{"compound": "Pd5Nb4", "space_group": "I4/mmm, no. 139", "system": "neutral Pd vacancy (next to 6 Nb and 6 Pd), Nb-rich limit, 27-atom supercell", "method": "DFT-HSE06", "remark": "doubtful: it includes the strain energy of another functional's geometry", "E_f [eV]": 1.61}
{"compound": "IrLiNa2Cl6", "space_group": "R3, no. 146", "system": "Cd substitutional on Na (site 1 of 2), site fraction 1/8", "method": "DFT (LDA)", "cell spin magnetic moment [μB]": 0.997, "max. atomic spin moment m_s [μB]": 0.173}
{"compound": "Sc4Ba3O9", "space_group": "R-3m, no. 166", "method": "HSE06+BSE", "E_b^exc of the direct-exciton ground state [eV]": 0.777, "lowest bright exciton energy [eV]": 4.757, "n at 589 nm including e–h interaction": 2.097}
{"compound": "MnSnF6", "space_group": "P-1", "system": "Cu substituting for Mn, 1 in 4", "method": "LDA+U", "cell spin magnetic moment [μB]": 4, "max. atomic spin moment m_s [μB]": 4.665}
{"compound": "InZnLa2", "space_group": "P4/mmm, no. 123", "method": "DFT-PBEsol", "density of states within about 0.4 eV of the Fermi energy [states/eV per atom]": 0.885}
{"compound": "ε-iron monosilicide", "space_group": "P213, no. 198", "system": "Zn substitutional on Si, site fraction 1/16", "method": "PBEsol+SOC", "remark": "doubtful: the moment doesn't fit the electron count, so bands are partly filled on this k-mesh", "cell spin magnetic moment [μB]": 14.39, "max. atomic spin moment m_s [μB]": 1.243, "largest orbital moment magnitude on any atom [μB]": 0.045}
{"compound": "rock-salt barium polonide (110)", "system": "10.0 Å thick layer", "method": "DFT-HSE06", "computed minimum direct energy gap [eV]": 2.152}
{"compound": "Pt4HfS4Se6", "space_group": "Cm, no. 8", "method": "r2SCAN+D3(BJ)-ATM+SOC", "electron band mass [m_e]": 0.54}
{"compound": "YbGa2Al2", "space_group": "I4/mmm", "method": "SevenNet-0 (machine-learned potential)", "average volume per atom [A^3/atom]": 19.8}
{"compound": "CaTi2Ir2", "space_group": "I4/mmm", "method": "vdW-DF-C09", "density of states within about 0.4 eV of the Fermi energy [states/eV per atom]": 0.733}
{"compound": "Al3In4P2As5", "space_group": "P1, no. 1", "system": "Sn substitutional on As (site 2 of 5), site fraction 1/10", "method": "PET-MAD-S 1.6 (machine-learned potential)", "substitution energy E_sub [eV]": 1.94}
{"compound": "Ge5Si4C", "space_group": "Imm2", "system": "neutral Si-on-Ge antisite (site 2 of 5), 50-atom cell", "method": "DFT-r2SCAN", "mean outward displacement of first-shell atoms from the defect site [angstrom]": -0.040, "maximum atomic displacement in the host lattice [angstrom]": 0.040}